HSE06 ΔSCF on r2SCAN+rVV10 geometries gives a surface Zn atom (bonded to 3 O, and to F of the adsorbate; 0.1 Å above the adsorbate-free surface's top heavy atom; Zn-O 1.93 to 2.06 Å, Zn-adsorbate F 1.86 Å; one of 2 alike) beside reacted NF3 (split into FN (on O) and 2 × F (on Zn)) on clean wz-ZnO(10-10) surface (coverage = 0.75/nm2) (remark: its lab check passed, but had no case like this; its calibration, in a metal, may not carry over; other products may be lower) a Zn 2p3/2 BE (vs. E_vac of the adsorbate-free surface, one-point calibration to experiment) of 1026.39 eV.